{"formula": "L12 Ni3Pd (2 2 1)", "xc": "r2SCAN meta-GGA", "WF [eV]": 4.5}
{"formula": "LaPd2Sn", "sg": "Pmma", "case": "(001) surface", "xc": "r2SCAN meta-GGA", "surface formation energy [J/m^2]": 0.6}